HfSiO4 [I41/amd], F on O's site next to a vacancy of O, in its lowest form at each charge by DFT (r2SCAN) (remark: not checked against measurements) → algebraically smallest eigenvalue of P_ij, the elastic dipole tensor, in the +3 charge state with E_F at the valence-band edge (positive if the crystal expands) 1.9 eV, middle of the three eigenvalues of the elastic dipole P, charge state q = +3, Fermi level pinned at the VBM, P > 0 for expansion 4.2 eV, maximum eigenvalue of the elastic dipole tensor P_ij for q = +3 and E_F = E_VBM (positive = expansive) 15.4 eV